When the gas-phase dissociative ionization e⁻ + Rh(iPr-amd)(CO) → Rh(CO) + iPr-amd⁺ (rearranged) + 2 e⁻ (iPr-amd: N,N'-diisopropylacetamidinato) is calculated with ωB97M-V//ωB97X-D3(BJ) (remark: not checked against measurements), the thermochemical threshold energy at 0 K is 8.65 eV. We ran ωB97M-V/SMD//B3LYP-D4 on aqueous-phase scission of the silicon–germanium bond in Si(GeH3)2(OH)-GeH3 (a molecular model for SiGe) by the F⁻ ion (1 M etchant, 3 more waters treated explicitly, associative channel) (remark: this method missed its lab check; no saddle was found, so a constrained structure stands in for it) and found that its electronic energy of the second transition state relative to the separated reactants (Si-Ge breaks) is -30.6 kJ/mol. When BH3(ads) → BH2(ads) + H(ads) on Mo(110) at a F precoverage of 7.1 nm⁻² (A = 1.12 nm²) is calculated with optB88-vdW//rev-vdW-DF2 (remark: the same calculation in rev-vdW-DF2 missed its lab check on clean surfaces' barriers; the layer rearranges into a higher form than its reference, and a lower one may exist; any barrier to entering the layer is left out), the energy of the transition state relative to the gas-phase reactant is -1.79 eV. We ran r2SCAN with semicore states on an O atom (bonded to 1 In, 1 Ga and 1 Zn at 1.82 to 2.05 Å) in amorphous mixed oxide of indium, gallium and zinc in the atomic proportions 3:1:2 (defect-free, melt-quenched sample 5) (remark: such values missed their lab check; a learned potential made the glass) and found that its quadrupole coupling C_Q of ¹⁷O is 5.50 MHz. We ran scalar-relativistic Hartree-Fock on a single gas-phase pair of neutral La atoms (lowest potential curve found, separated-atom asymptote set to zero) (remark: not checked against measurements) and found that its interaction energy (2.4 Å apart) is 1.504 eV and its interaction energy (2.6 Å apart) is 0.278 eV. We ran r2SCAN+rVV10 on the reaction Mo(CO)6 → Mo(CO)6* (between the inhibitors) at a full inhibitor layer of isopropanol (bound by iPrOH → C3H7O* + ½ H2; 4.0 per nm²) on pristine W(110) (supercell area of 1.48 nm²) (remark: not checked against measurements; the inhibitors move aside, over an unknown barrier; the top may be a constrained point on the way into the layer) and found that its transition-state energy (relative to the separated reactants) is 0.77 eV and its activation barrier (from the adsorbed state) is 1.23 eV. We ran LDA on Hf-substituted perovskite SrTiO3 (1 Hf on Ti sites per 4 formula units) ((111) film biaxially strained by -2%, P1 structure, pseudo-cubic cell with a ≤ b ≤ c) (remark: the same calculation in r2SCAN+rVV10 missed its lab check; for one orientation of the dopants; the cell is polar, so this may be a frozen ferroelectric's response; r2SCAN+rVV10 missed a lab check of how strain shifts anatase's soft mode; omits the quantum motion that keeps real SrTiO3 non-polar) and found that its soft-mode frequency along a is 69 cm-1, its soft-mode frequency along b is 81 cm-1, its soft-mode frequency along c is 112 cm-1, its soft-mode share of the ionic permittivity along a is 0.12, its soft-mode share of the ionic permittivity along b is 0.27 and its soft-mode share of the ionic permittivity along c is 0.16. We ran HSE06 on r2SCAN geometries on an In atom (bonded to 6 O; 3.81 Å from the defect) at an O vacancy holding one H (charge +1; as H on metal; the missing O was bonded to 2 In and 2 Ga; nearest metals Ga at 1.8 Å, Ga at 2.1 Å, In at 2.5 Å, In at 2.5 Å and Zn at 3.2 Å) in amorphous In-Ga-Zn oxide (In:Ga:Zn = 4:2:3) (remark: such values missed their lab check, which had only other elements; a learned potential made the glass) and found that its quadrupole coupling C_Q of ¹¹⁵In is 184 MHz. We ran PW6B95-D3(BJ)//ωB97X-D3(BJ) on the gas-phase abstraction Ru(C6H6)(chd) + Cl → Ru(cyclo[CH2CHCHCHCHCH])(C6H6) + HCl (chd: 1,3-cyclohexadiene) (remark: the same calculation in ωB97M-V missed its lab check on transition metals' reaction enthalpies) and found that its reaction enthalpy at 298 K is -82.1 kJ/mol. When an O atom (bonded to 2 In, 1 Ga and 1 Zn; to 2 In and 1 Ga without the defect; 3.99 Å from the defect) at interstitial H (charge +1; as a hydroxyl; nearest metals Zn at 2.4 Å, In at 2.5 Å, In at 2.7 Å, In at 2.7 Å and Zn at 3.6 Å) in amorphous InGaZnO4 of low density (5.24 g/cm³) is calculated with r2SCAN (remark: not checked against measurements; a learned potential made the glass; without the cell's charged background, about 0.2 eV higher per unit of positive charge; with the core hole its sign may differ), the initial-state O 1s binding-energy shift (relative to its element's mean in the defect-free film) is 0.34 eV and the initial-state O 1s binding-energy shift (relative to the same atom without the defect) is 0.64 eV. When a substitutional Nb impurity (NbSi) in Si is calculated with DD-RSH-CAM, the highest stable charge is 1 e and the lowest stable charge is -1 e. We ran PBEsol ΔSCF on r2SCAN+rVV10 geometries on a C atom (in C4H10OSi; bonded to 2 H and 2 C) of the adsorbed product of the step O-H* + O-Si(nPr)(OMe)2* → (O)2Si(nPr)(OMe)* + MeOH (earlier: Si(nPr)(OMe)3 binds at O-H and loses OMe as MeOH) on amorphous SiO2 surface with OH at an areal density of 4.1 nm⁻² (areal coverage of 0.69 per square nanometer) (remark: not checked against measurements; one small patch, and a learned potential made the glass; the surface is metastable, as it has a lower form; the product may have lower forms) and found that its core-level C 1s binding-energy shift (relative to C bonded to 2 H and 2 C in gaseous Si(nPr)(OMe)3) is 0.21 eV. When gaseous Ni(EtCp) (name: (ethylcyclopentadienyl)nickel) is calculated with B2GP-PLYP-D3(BJ)//ωB97X-D3(BJ), the vertical ionization energy is 7.13 eV. When the NH3-promoted aqueous-phase hydrolysis of the Si-O linkage in the SiF3-OSi(OH)3 cluster representing SiO2 (1 M etchant, 3 more waters treated explicitly, associative channel) is calculated with r2SCAN-D4/SMD//B3LYP-D4 (remark: this method missed its lab check), the Gibbs energy of the third intermediate relative to the separated reactants (adduct, 25 °C) is -28.7 kJ/mol, the Gibbs energy of the fourth transition state relative to the separated reactants (3 H transfers, 25 °C) is -2.8 kJ/mol, the Gibbs energy of the fourth intermediate relative to the separated reactants (adduct, 25 °C) is -5.0 kJ/mol, the Gibbs energy of the fifth transition state relative to the separated reactants (Si-O breaks, 25 °C) is 4.0 kJ/mol and the Gibbs energy of the product complex relative to the separated reactants (25 °C) is -48.6 kJ/mol. When the scandium–osmium neutral-atom pair in isolation (collision: head-on, energy: CM frame, electronic state: lowest found) is calculated with scalar-relativistic r2SCAN (remark: not checked against measurements; lacks spin-orbit coupling, which matters here), the distance of closest approach (at 1 eV) is 1.573 Å, the distance of closest approach (at 3 eV) is 1.526 Å, the distance of closest approach (at 10 eV) is 1.419 Å, the distance of closest approach (at 30 eV) is 1.266 Å and the distance of closest approach (at 100 eV) is 1.050 Å. When the aqueous cleavage of the Si-O bond of Si(OSiH3)2(CH3)-OSiH3 (a cluster model of a low-k organosilicate) by acetic acid (3 further explicit waters, etchant at 1 mol/L, direct path with no adduct) is calculated with LC-ωPBE-D3(BJ)/SMD//B3LYP-D4 (remark: this method missed its lab check), the Gibbs energy barrier at 25 °C (largest rise from the reactants or any minimum reached first) is 93.8 kJ/mol and the log10 of the Eyring rate per bond in s⁻¹ (25 °C, 1 mol/L of etchant) is -3.6. When an O atom (bonded to 3 In and 1 Zn at 2.00 to 2.32 Å) in amorphous mixed oxide of indium, gallium and zinc in the atomic proportions 2:1:1 (defect-free, melt-quenched sample 6) is calculated with HSE06 on r2SCAN geometries (remark: such values missed their lab check; a learned potential made the glass), the quadrupole coupling C_Q of ¹⁷O is -3.27 MHz. We ran HSE06 on r2SCAN geometries on an O atom (neighbours Ga at 1.79 Å (which has 3 O), Ga at 1.82 Å (4 O), Zn at 2.08 Å (5 O); 3.11 Å from the defect) at an O vacancy holding one H (charge 0; as H on metal; the missing O was bonded to 2 Ga and 1 Zn; nearest metals Ga at 1.8 Å, Ga at 2.0 Å, Zn at 2.4 Å, Ga at 3.1 Å and Ga at 3.1 Å) in amorphous Ga-Zn mixed oxide with a molar Ga-to-Zn ratio of 5:1 (remark: not checked against measurements; a learned potential made the glass; this form is never the stable one in HSE06) and found that its isotropic ¹⁷O hyperfine coupling is -8.7 MHz, its principal ¹⁷O hyperfine value (smallest in size) is 3.3 MHz, its principal ¹⁷O hyperfine value (middle in size) is 3.8 MHz and its principal ¹⁷O hyperfine value (largest in size) is -33.0 MHz. We ran LC-ωPBE-D3(BJ)/SMD//B3LYP-D4 with no outer waters on the aqueous conversion of [Mn(NH3)5(H2O)]²⁺ (octahedral, sextet) to [Mn(NH3)5]²⁺ (trigonal bipyramidal, sextet) (balanced with H2O(l)) (remark: not checked against measurements) and found that its standard Gibbs energy change at 25 °C is 2.9 kJ/mol. When the reaction Ru(CH2CHCHCH2)(PhEt)(g) + 16 O2(g) → Ru(s) + 12 CO2(g) + 8 H2O(g) (PhEt: ethylbenzene) is calculated with RPBE//rev-vdW-DF2 (remark: this method missed its lab check, putting depositions too far uphill), the electronic reaction energy is -65.94 eV, the reaction free energy with each gas at 1 bar (200 °C) is -67.28 eV, the reaction free energy with each gas at 1 bar (300 °C) is -67.64 eV and the reaction free energy with each gas at 1 bar (400 °C) is -68.01 eV. When the reaction O-H* + O-HfI3* → (O)2HfI2* + HI (later ligand exchange; following O-H* + HfI4 → O-HfI3* + HI; the grafted Hf is bonded to two O and one OH of the surface) on hydroxylated m-HfO2(-111) with 2.3 terminal and 2.3 bridging OH groups per nm² (surface supercell of 1.31 nm²) is calculated with ωB97M-V//r2SCAN+rVV10 (remark: not checked against measurements), the reaction energy (to the separated products) is 2.07 eV, the reaction energy (to the separated products, at the best site found) is 1.98 eV, the reaction energy (to the adsorbed products, before desorption) is 1.18 eV and the desorption energy of the gaseous product is 0.89 eV. When adsorbed HBr on bare Cu(100) (coverage 0.99 per nm², reacted: split into Br (on Cu) and H (on Cu), 1 Br-H bond opened) is calculated with r2SCAN+rVV10 (remark: this method missed its lab check; other products may be lower), the reactive adsorption energy from the gas (negative if exothermic) is -2.24 eV. We ran r2SCAN on C-site In (InC) in 4H-SiC (2b site, CN = 4 (Si), d_avg = 1.88 Å) (remark: this charge state isn't settled) and found that its distance from the In atom to its nearest neighbour, Si (charge +3) is 2.36 Å, its displacement of the In atom from the lattice site (charge +3) is 0.06 Å, its distance from the In atom to its nearest neighbour, Si (charge +2) is 2.34 Å, its displacement of the In atom from the lattice site (charge +2) is 0.02 Å, its distance from the In atom to its nearest neighbour, Si (charge +1) is 2.29 Å and its displacement of the In atom from the lattice site (charge +1) is 0.05 Å. We ran scalar-relativistic CCSD(T) on the tin–lutetium neutral-atom pair in isolation (classical trajectories on the repulsive branch of the lowest potential curve found, at the stated c.m. energy) (remark: not checked against measurements) and found that its momentum-transfer cross section (at 100 eV) is 5.52 Å².